Calculated properties

CaNi2O3(O2) (space group Pmmn), at 600 K
functional: r2SCAN+U
cubic forces at classical thermal displacements percent of harmonic: 25
four phonon percent of heat carrying phonons scattering: 17
tunnelling percent of conductivity: 11

scandium tellurate (space group P321), at 600 kelvin
functional: DFT (r2SCAN)
cubic forces at classical thermal displacements percent of harmonic: 19
four phonon percent of heat carrying phonons scattering: 5
tunnelling percent of conductivity: 21

Ta2O5 (space group Cm), at 600 K
functional: DFT (r2SCAN)
cubic forces at classical thermal displacements percent of harmonic: 18
four phonon percent of heat carrying phonons scattering: 14
tunnelling percent of conductivity: 50

AgSe2O5 (space group C2/c), at 300 K
functional: r2SCAN+rVV10
cubic forces at classical thermal displacements percent of harmonic: 17
four phonon percent of heat carrying phonons scattering: 12
tunnelling percent of conductivity: 10

IPaS2 (space group Pmmn), at 300 kelvin
functional: r2SCAN+rVV10
cubic forces at classical thermal displacements percent of harmonic: 17
four phonon percent of heat carrying phonons scattering: 13
tunnelling percent of conductivity: 1

Ti2C (space group Fd-3m), at 300 K
functional: DFT (r2SCAN)
cubic forces at classical thermal displacements percent of harmonic: 12
four phonon percent of heat carrying phonons scattering: 2
tunnelling percent of conductivity: 2

Ca4Se3S (space group P2/c), at 600 K
functional: r2SCAN+rVV10
cubic forces at classical thermal displacements percent of harmonic: 25
four phonon percent of heat carrying phonons scattering: 12

BeCd4S5 (space group I-4), at 300 kelvin
functional: DFT (r2SCAN)
cubic forces at classical thermal displacements percent of harmonic: 22
four phonon percent of heat carrying phonons scattering: 13
tunnelling percent of conductivity: 2

AlF3 (space group Cmcm), at 300 K
functional: DFT (r2SCAN)
cubic forces at classical thermal displacements percent of harmonic: 14
four phonon percent of heat carrying phonons scattering: 7
tunnelling percent of conductivity: 8

lutetia (space group R-3c), at 300 kelvin
functional: DFT (r2SCAN)
cubic forces at classical thermal displacements percent of harmonic: 15
four phonon percent of heat carrying phonons scattering: 4
tunnelling percent of conductivity: 2

AlCrS3 (space group Pnma), at 600 kelvin
functional: DFT (r2SCAN)
cubic forces at classical thermal displacements percent of harmonic: 22
four phonon percent of heat carrying phonons scattering: 11
tunnelling percent of conductivity: 2

Au2BaGeS4 (space group C222_1), at 300 kelvin
functional: DFT (r2SCAN)
cubic forces at classical thermal displacements percent of harmonic: 19
four phonon percent of heat carrying phonons scattering: 12
tunnelling percent of conductivity: 9

Cu2O4Pd (space group P-1), at 600 kelvin
functional: DFT (r2SCAN)
cubic forces at classical thermal displacements percent of harmonic: 23
four phonon percent of heat carrying phonons scattering: 11
tunnelling percent of conductivity: 5

Cs2F12RbV3 (space group P-1), at 300 kelvin
functional: r2SCAN+U
cubic forces at classical thermal displacements percent of harmonic: 21
four phonon percent of heat carrying phonons scattering: 24
tunnelling percent of conductivity: 43

alpha-aluminum arsenate, at 300 kelvin
functional: DFT (r2SCAN)
cubic forces at classical thermal displacements percent of harmonic: 15
four phonon percent of heat carrying phonons scattering: 29
tunnelling percent of conductivity: 10

calcium lanthanum sulfide (space group I-42d), at 300 kelvin
functional: DFT (r2SCAN)
cubic forces at classical thermal displacements percent of harmonic: 16
four phonon percent of heat carrying phonons scattering: 9
tunnelling percent of conductivity: 14

Ba2LiN4Re (space group P2_1/m), at 600 kelvin
functional: DFT (r2SCAN)
cubic forces at classical thermal displacements percent of harmonic: 21
four phonon percent of heat carrying phonons scattering: 17
tunnelling percent of conductivity: 16

Ba2Sn (space group Pnma), at 300 K
functional: DFT (r2SCAN)
cubic forces at classical thermal displacements percent of harmonic: 21
four phonon percent of heat carrying phonons scattering: 10
tunnelling percent of conductivity: 15

CdGa4As4Se (space group R3m), at 300 K
functional: DFT (r2SCAN)
cubic forces at classical thermal displacements percent of harmonic: 17
four phonon percent of heat carrying phonons scattering: 13
tunnelling percent of conductivity: 1

Al2As4Ba2Sr (space group C2/m), at 300 kelvin
functional: r2SCAN+rVV10
cubic forces at classical thermal displacements percent of harmonic: 19
four phonon percent of heat carrying phonons scattering: 6
tunnelling percent of conductivity: 3

BaGaAlS4 (space group P4/nbm), at 300 K
functional: r2SCAN+rVV10
cubic forces at classical thermal displacements percent of harmonic: 17
four phonon percent of heat carrying phonons scattering: 7
tunnelling percent of conductivity: 3

BCa2ClN2 (space group Pnma), at 300 kelvin
functional: DFT (r2SCAN)
cubic forces at classical thermal displacements percent of harmonic: 16
four phonon percent of heat carrying phonons scattering: 11
tunnelling percent of conductivity: 7

La2Se3 (space group Pnma), at 300 K
functional: r2SCAN+rVV10
cubic forces at classical thermal displacements percent of harmonic: 17
four phonon percent of heat carrying phonons scattering: 7
tunnelling percent of conductivity: 8

CdI2-type silicon disulfide, at 300 kelvin
functional: r2SCAN+rVV10
cubic forces at classical thermal displacements percent of harmonic: 13
four phonon percent of heat carrying phonons scattering: 4
tunnelling percent of conductivity: 1

CuRhO2 (space group P63/mmc), at 600 K
functional: DFT (r2SCAN)
cubic forces at classical thermal displacements percent of harmonic: 21
four phonon percent of heat carrying phonons scattering: 23
tunnelling percent of conductivity: 1

monoclinic germanium arsenide, at 300 kelvin
functional: r2SCAN+rVV10
cubic forces at classical thermal displacements percent of harmonic: 15
four phonon percent of heat carrying phonons scattering: 7
tunnelling percent of conductivity: 0.00

CuGaO4Pt (space group Imma), at 300 kelvin
functional: DFT (r2SCAN)
cubic forces at classical thermal displacements percent of harmonic: 16
four phonon percent of heat carrying phonons scattering: 14
tunnelling percent of conductivity: 5

ordered Mg0.4Cd0.6Se (space group I-4m2), at 300 kelvin
functional: r2SCAN+rVV10
cubic forces at classical thermal displacements percent of harmonic: 23
four phonon percent of heat carrying phonons scattering: 25
tunnelling percent of conductivity: 2

monoclinic Cu2S3Si (space group Cc), at 300 kelvin
functional: DFT (r2SCAN)
cubic forces at classical thermal displacements percent of harmonic: 21
four phonon percent of heat carrying phonons scattering: 11
tunnelling percent of conductivity: 4

petedunnite (CaO6Si2Zn), at 600 kelvin
functional: DFT (r2SCAN)
cubic forces at classical thermal displacements percent of harmonic: 20
four phonon percent of heat carrying phonons scattering: 18
tunnelling percent of conductivity: 28

enargite-type Cu3S4Sb, at 300 kelvin
functional: DFT (r2SCAN)
cubic forces at classical thermal displacements percent of harmonic: 25
four phonon percent of heat carrying phonons scattering: 17
tunnelling percent of conductivity: 4

ordered Mg0.25Cd0.75O (space group Cmmm), at 300 kelvin
functional: DFT (r2SCAN)
cubic forces at classical thermal displacements percent of harmonic: 19
four phonon percent of heat carrying phonons scattering: 10
tunnelling percent of conductivity: 8